- Si₂COS (Cc), neutral O-site vacancy, relative to the pure elements, supercell of 30 atoms: MACE-MPA-0 (machine-learned potential) formation energy 4.83 eV
- Zn₂SeTe (P-4m2), neutral Se antisite on the Te site, relative to the pure elements, supercell of 32 atoms: PBE (remark: doubtful: it includes the strain energy of another functional's geometry) formation energy -0.69 eV
- lithium tantalum niobium oxide (Li₂TaNbO₆) (R3), neutral O-site vacancy (site 1 of 2), relative to the pure elements, supercell of 40 atoms: PBE formation energy 6.13 eV
- Cd3ZnSSe3 (R3m), neutral Se vacancy, 32-atom cell, from the pure elements: PBE formation energy 2.50 eV
- Ta₃AlC₂ MAX phase, neutral Ta-site vacancy (3-fold site), relative to the pure elements, supercell of 48 atoms: SevenNet-l3i5 (machine-learned potential) formation energy 3.13 eV
- TaMo2Cu2Al6 (Cm), neutral Cu-on-Al antisite (next to 5 Al, 3 Cu, 2 Mo and 2 Ta), 33-atom cell, from the pure elements: PBE formation energy 0.99 eV
- normal spinel Mg₂SnO₄ (Fd-3m), neutral H in an interstitial position, relative to the pure elements, supercell of 28 atoms: PBEsol formation energy 1.13 eV
- clausthalite (PbSe), neutral Pb-site vacancy, Pb-rich limit, 32-atom supercell: PBE (remark: doubtful) formation energy 2.45 eV
- InAlN2 (I-42d), neutral Al-on-In antisite, 32-atom cell, from the pure elements: PW91 (remark: doubtful: it includes the strain energy of another functional's geometry) formation energy -2.78 eV
- PbSb2O6 (P-31m), neutral H interstitial, 27-atom cell, from the pure elements: PET-OMat-S (machine-learned potential) formation energy 0.26 eV
- hafnium tantalum molybdenum carbide (HfTa₂Mo₂C₅) (C2/m), neutral Ta-site vacancy, relative to the pure elements, supercell of 30 atoms: r2SCAN+SOC (remark: doubtful: it includes the strain energy of another functional's geometry) formation energy 4.64 eV
- hafnium zirconium carbide (Hf₃ZrC₄) (R-3m), neutral C-site vacancy (next to 3 Hf and 3 Zr), relative to the pure elements, supercell of 32 atoms: PBE formation energy 1.39 eV
- GaInN2 (P3m1), neutral N interstitial, 36-atom cell, from the pure elements: LDA (remark: doubtful: it includes the strain energy of another functional's geometry) formation energy 2.37 eV
- Si3Ge2Sn (Imm2), neutral Ge vacancy (next to 4 Si), 30-atom cell, from the pure elements: r2SCAN (remark: doubtful: it includes the strain energy of another functional's geometry) formation energy 1.36 eV
- SnSi5Ge6 (Pm), neutral Ge vacancy (site 5 of 6), 24-atom cell, from the pure elements: SevenNet-l3i5 (machine-learned potential) formation energy 2.61 eV
- zirconium titanium nitride (Zr₂Ti₃N₅) (R-3m), neutral Zr-site vacancy, relative to the pure elements, supercell of 40 atoms: r2SCAN (remark: doubtful: it includes the strain energy of another functional's geometry) formation energy 2.37 eV